Calculated properties

Task: estimate the DFT (r2SCAN) result for Si (Fd-3m) (in tension along [100], other stresses relaxed).
Answer: d(Si–Si) (most elongated Si–Si bond, tensile strain ε = 0%) 2.356 angstrom, d(Si–Si) (most elongated Si–Si bond, tensile strain ε = 1%) 2.359 angstrom, d(Si–Si) (most elongated Si–Si bond, tensile strain ε = 2.5%) 2.365 angstrom, d(Si–Si) (most elongated Si–Si bond, tensile strain ε = 5%) 2.377 angstrom, d(Si–Si) (most elongated Si–Si bond, tensile strain ε = 7.5%) 2.390 angstrom and d(Si–Si) (most elongated Si–Si bond, tensile strain ε = 10%) 2.405 angstrom